Calculated properties

At the r2SCAN meta-GGA level, Sc2RuPt (space group P4/mmm) (remark: doubtful) shows an average band velocity magnitude at E_F of 5.521 10⁵ m/s.
At the HISS level, tetragonal Ru₂SiP (space group P4/mmm) (remark: doubtful) shows an average band velocity magnitude at E_F of 7.094 10⁵ m/s.
At the HSE06 hybrid DFT level, orthorhombic Ba₃Ca (space group Pmm2) (remark: doubtful) shows an average band velocity magnitude at E_F of 1.999 10⁵ m/s.
According to DFT-LDA, tetragonal PtRh (space group P4/mmm) (remark: doubtful) has an average band velocity magnitude at E_F of 4.044 10⁵ m/s.
According to r2SCAN+SOC, AgCu2Pt (space group I-4m2) (remark: doubtful) has an average band velocity magnitude at E_F of 7.527 10⁵ m/s.
According to r2SCAN meta-GGA, NbVPd2 (space group P4/mmm) (remark: doubtful) has an average band velocity magnitude at E_F of 4.103 10⁵ m/s.
At the r2SCAN+rVV10 level, tetragonal Sr₂CaAg (space group P4mm) (remark: doubtful) shows an average band velocity magnitude at E_F of 3.408 10⁵ m/s.
According to rMS-RPBEl, hexagonal CaRuAs (space group P6̄m2) (remark: doubtful) has an average band velocity magnitude at E_F of 3.541 10⁵ m/s.
According to rVV10, trigonal SnTe₂ (space group P3̄m1) (remark: doubtful) has an average band velocity magnitude at E_F of 8.106 10⁵ m/s.
According to WC, tetragonal PtAu₂Zn (space group P4/mmm) (at the lattice parameters of NiAu₂Zn) (remark: doubtful) has an average band velocity magnitude at E_F of 7.206 10⁵ m/s.
At the DFT-LDA level, cubic La₂Au (space group Fm3̄m) (remark: doubtful) shows an average band velocity magnitude at E_F of 3.022 10⁵ m/s.
At the DFT-LDA level, tetragonal ZrTaRu₂ (space group P4/mmm) (remark: doubtful) shows an average band velocity magnitude at E_F of 3.346 10⁵ m/s.
At the r2SCAN meta-GGA level, orthorhombic Hf₂TaN (space group Cmmm) (at the lattice parameters of Hf₂ZrN) (remark: doubtful) shows an average band velocity magnitude at E_F of 3.926 10⁵ m/s.
At the TPSS level, cubic LaScZn₂ (space group Fm3̄m) shows an average band velocity magnitude at E_F of 2.716 10⁵ m/s.
According to vdW-DF2, rhombohedral LaCu (space group R3̄m) (remark: doubtful) has an average band velocity magnitude at E_F of 2.336 10⁵ m/s.
According to HSE06 hybrid DFT, ZrSn (space group P4/mmm) (remark: doubtful) has an average band velocity magnitude at E_F of 5.504 10⁵ m/s.
At the BEEF-vdW level, cubic Pt₃Rh (space group Pm3̄m) (remark: doubtful) shows an average band velocity magnitude at E_F of 2.857 10⁵ m/s.
At the DFT-LDA level, cubic TiAu₂Al (space group Fm3̄m) shows an average band velocity magnitude at E_F of 4.282 10⁵ m/s.
According to MS2, cubic MoAl (space group Fd3̄m) (remark: doubtful) has an average band velocity magnitude at E_F of 5.060 10⁵ m/s.
At the HISS+SOC level, cubic Ba₂SrNa (space group F4̄3m) (at the lattice parameters of Ba₂SrCa) (remark: doubtful) shows an average band velocity magnitude at E_F of 3.234 10⁵ m/s.
According to r2SCAN+SOC, orthorhombic In₃Al (space group Cmmm) (remark: doubtful) has an average band velocity magnitude at E_F of 12.47 10⁵ m/s.
At the HISS level, cubic W₃Mo (space group Fm3̄m) shows an average band velocity magnitude at E_F of 6.780 10⁵ m/s.
According to vdW-DF, trigonal RbSi (space group P3m1) (remark: doubtful) has an average band velocity magnitude at E_F of 3.320 10⁵ m/s.
At the revTPSS level, IrAl3 (space group P-3m1) (remark: doubtful) shows an average band velocity magnitude at E_F of 5.542 10⁵ m/s.